LaPdSi (space group I41md), +2.25% uniaxial strain along [110] by r²SCAN (remark: without LO-TO splitting) => top zone-centre optical mode 303 cm-1
GeCu2O4 (space group C2/c, No. 15), +1.2% strain applied along the [100] axis by r²SCAN (remark: without LO-TO splitting) => top zone-centre optical mode 772 cm-1
YWN3 (space group Pmc21, No. 26) by PBEsol (remark: without LO-TO splitting) => top zone-centre optical mode 925 cm-1
Au2CuZn4 (space group R-3m, No. 166) by PET-MAD-S 1.6 (machine-learned potential) (remark: without LO-TO splitting) => top zone-centre optical mode 177 cm-1